Computed values

## H-terminated Si(100)-(2×1) (one H per dimer atom), one impact of a neutral 50 eV Ar atom, normal-incidence trajectory, lateral offset 0.35 Å from H (1.4 Å above top) and 0.28 Å from Si (at top), T = 0 K
r2SCAN molecular dynamics results
remark: one trajectory, not a mean
maximum depth d_max of Ar below the topmost host atom (negative above it): 0.35 Å
distance of closest approach between the projectile and any H atom: 1.47 Å
distance of closest approach between the projectile and any Si atom: 1.42 Å
max. recoil KE of any Si slab atom: 31.84 eV
max. recoil KE of any H slab atom: 6.08 eV